Computed values

Q: What does PBE0-D3(BJ)//ωB97X-D3(BJ) give for the dipolar dissociation (DD) channel e⁻ + TaCl(NH$_2$) → Cl⁻ + [Ta(NH$_2$)]⁺ + e⁻ (gas phase) (remark: not checked against measurements; a ground state's spin is unsure)?
A: The thermochemical threshold energy at 0 K is 8.24 eV.